We ran LAK on r2SCAN geometries on V-doped ZnO (P63mc, 2.78% of Zn sites substituted, 1.2×10²¹ cm⁻³) (periodic array of neutral dopants, at the undoped r2SCAN lattice, no spin-orbit coupling) (remark: the same calculation in HSE06 missed its lab check) and found that its calculated ΔE$_{g}$ (undoped host, same electron density, jellium background) is -0.009 eV, its increase in the optical gap ΔE$_{g}$,opt (undoped host, equal electron density in jellium) is 1.313 eV, its optical mass m$_{opt}$ with the donors replaced by host atoms and jellium at the same free-electron count is 0.469 m_0 and its unscreened ω$_{p}$ of the jellium-compensated pristine host at equal electron concentration is 1.86 eV.

When β-Ga$_{2}$O$_{3}$:Ta (C2/m, [Ta] = 9.5×10²⁰ cm⁻³, on 2.5% of Ga sites) (periodic array of neutral dopants, site beside 6 O, at the undoped r2SCAN lattice, site symmetry m, no spin-orbit coupling) is calculated with TASK on r2SCAN geometries (remark: the same calculation in HSE06 missed its lab check), the calculated ΔE$_{g}$ (undoped host, same electron density, jellium background) is -0.034 eV, the increase in the optical gap ΔE$_{g}$,opt (undoped host, equal electron density in jellium) is 0.953 eV, the optical mass m$_{opt}$ with the donors replaced by host atoms and jellium at the same free-electron count is 0.437 m_0 and the unscreened ω$_{p}$ of the jellium-compensated pristine host at equal electron concentration is 1.73 eV.

When γ-InSe (R3m) with 2 % of the Se atoms substituted by Cl, i.e. 3.4×10²⁰ Cl per cm³ (bulk layered crystal, periodic array of neutral dopants, site beside 3 In (in its layer's upper half, along z), at the undoped r2SCAN+rVV10 lattice, no spin-orbit coupling) is calculated with TASK on r2SCAN+rVV10 geometries (remark: the same calculation in HSE06 missed its lab check), the calculated ΔE$_{g}$ (undoped host, same electron density, jellium background) is -0.012 eV.

We ran TASK on r2SCAN geometries on Si3Ge (P-4m2) with Sb on 0.521% of the Si sites (1.9×10²⁰ cm⁻³) (ordered alloy, periodic array of neutral dopants, site beside 2 Si and 2 Ge, at the undoped r2SCAN lattice, site symmetry mm2, no spin-orbit coupling) (remark: the same calculation in HSE06 missed its lab check; another form is close in energy, and other methods may prefer it) and found that its calculated ΔE$_{g}$ (undoped host, same electron density, jellium background) is -0.008 eV.

When ZnTe (F-43m) with 6.25% of the Te atoms replaced by I (1.1×10²¹ cm⁻³) (periodic array of neutral dopants, at the undoped r2SCAN+rVV10 lattice, no spin-orbit coupling) is calculated with LAK on r2SCAN geometries (remark: the same calculation in HSE06 missed its lab check), the calculated ΔE$_{g}$ (undoped host, same electron density, jellium background) is -0.010 eV.

When Ge (Fd-3m) with Be on 3.12% of the Ge sites (1.4×10²¹ cm⁻³) (periodic array of neutral dopants, at the undoped r2SCAN lattice, no spin-orbit coupling, conduction band edge taken at L) is calculated with HSE06 on r2SCAN geometries (remark: this method missed its lab check; the band edge that is followed isn't the host's outermost in this method), the calculated band-gap change ΔE$_{g}$ for jellium hole doping of the pure host to the same carrier concentration is -0.034 eV.